Crystal, Space group, Functional, Remark, Highest phonon wavenumber at q = 0 (without LO–TO splitting) [cm-1]
RbIO3, "R3m, #160", r²SCAN, without LO-TO splitting, 758